Simulation summary

Tl4SiS4 (space group Cc); a photovoltaic cell's simulation (drift-diffusion, with HSE06's gap and AMSET on r2SCAN's bands) (remark: without piezoelectric scattering); optical-to-electrical conversion efficiency under 405 nm laser irradiation 52.8 %; J–V curve fill factor at a laser wavelength of 405 nm 88 %; short-circuit responsivity under a 405 nm laser 322 mA/W
SmHO (space group F-43m); a photovoltaic cell's simulation (drift-diffusion, with HSE06's gap and AMSET on r2SCAN's bands); optical-to-electrical conversion efficiency under 405 nm laser irradiation 0.00 %
K2ZnSiTe4 (space group I-42m); a photovoltaic cell's simulation (drift-diffusion, with HSE06's gap and AMSET on r2SCAN's bands); optical-to-electrical conversion efficiency under 405 nm laser irradiation 30.3 %; J–V curve fill factor at a laser wavelength of 405 nm 84 %; short-circuit responsivity under a 405 nm laser 325 mA/W; open-circuit voltage under 405 nm laser illumination 1.11 V
Cs4SiS4 (space group P4_2/nmc); a photovoltaic cell's simulation (drift-diffusion, with HSE06's gap and AMSET on r2SCAN's bands); optical-to-electrical conversion efficiency under 405 nm laser irradiation 0.00 %
ordered Sb2Se2.25S0.75 (space group P-1); a photovoltaic cell's simulation (drift-diffusion, with HSE06's gap and AMSET on r2SCAN's bands); optical-to-electrical conversion efficiency under 405 nm laser irradiation 26.3 %; J–V curve fill factor at a laser wavelength of 405 nm 82 %; short-circuit responsivity under a 405 nm laser 327 mA/W; open-circuit voltage under 405 nm laser illumination 0.98 V
TiSn9O20 (space group C2/m); a photovoltaic cell's simulation (drift-diffusion, with HSE06's gap and AMSET on r2SCAN's bands); optical-to-electrical conversion efficiency under 405 nm laser irradiation 0.00 %
Ba3MoN4 (space group Pbca), light: 405, lifetime: 1, gap: HSE06, bands: semilocal, electron mobility: 2, hole mobility: 2; a photovoltaic cell's simulation (drift-diffusion from r2SCAN and HSE06, with an input set by hand) (remark: with an input set by hand); optical-to-electrical conversion efficiency under 405 nm laser irradiation 47.9 %; open-circuit voltage under 405 nm laser illumination 2.23 V; short-circuit responsivity under a 405 nm laser 264 mA/W; J–V curve fill factor at a laser wavelength of 405 nm 81 %